| Crystal | System | Method | Remark | Adsorption-induced vacuum level shift ΔE<sub>vac</sub> (relative to the surface without adsorbate) [eV] |
|---|---|---|---|---|
| H/Si(100)-(2×1) (1 ML, one H per dimer atom) | adsorbed product of the step Si-H* + RuCp2 → Si-Ru(C5H5)* + CpH, coverage 0.85 per nm² | r2SCAN on r2SCAN+rVV10 geometries | the product may have lower forms | -0.67 |
| hydroxylated (-111) surface of monoclinic HfO<sub>2</sub> with 2.3 terminal and 2.3 bridging OH groups per nm² | intact adsorbed N2O, coverage 0.76 per nm² | r2SCAN on r2SCAN+rVV10 geometries | - | -0.15 |
| amorphous Al<sub>2</sub>O<sub>3</sub> surface at a coverage of 7.2 F atoms per nm² | intact adsorbed H2S, coverage 0.90 per nm² | r2SCAN on r2SCAN+rVV10 geometries | one small patch, and a learned potential made the glass; the surface is metastable, as it has a lower form; a bond of the surface opens | -0.44 |
| non-crystalline InGaZnO<sub>4</sub> carrying 6.9 OH per nm² of surface | adsorbed product of the step O-H* + O-AlMe2* → (O)2AlMe* + CH4 (earlier: AlMe3 monomer binds at O-H and loses Me as CH4), coverage 0.86 per nm² | r2SCAN on r2SCAN+rVV10 geometries | one small patch, and a learned potential made the glass; the surface is metastable, as it has a lower form; the product may have lower forms | 0.57 |
| α-cristobalite SiO<sub>2</sub>(101) surface with 2.4 OSi(CH3)3 and 2.4 OH groups per nm² | intact adsorbed AlMe2(OiPr), coverage 0.61 per nm² | r2SCAN on r2SCAN+rVV10 geometries | one of several forms of this termination | 0.38 |
| β-Si<sub>3</sub>N<sub>4</sub> (0001) facet functionalized with NH<sub>2</sub> at 6.0/nm² and NH at 6.0/nm² | intact adsorbed AlMe2(OiPr), coverage 0.67 per nm² | r2SCAN on r2SCAN+rVV10 geometries | - | 0.78 |
| clean (10-10) surface of AlN | reacted HF (split into F (on Al) and H (on N)), coverage 1.08 per nm² | r2SCAN on r2SCAN+rVV10 geometries | other products may be lower | 0.47 |
| hydroxylated MgO(111), with 13.1 bridging OH per nm² | intact adsorbed SiCl4, coverage 1.09 per nm² | r2SCAN on r2SCAN+rVV10 geometries | a bond of the surface opens | 3.05 |